Computed values

Formula & Space group & Method & Magnetic moment [Bohr magnetons per atom] \\
\hline
CuMg2InS4 & No. 31 & r2SCAN+rVV10 & 0.00 \\
Cu5Ge & No. 155 & r2SCAN & 0.00 \\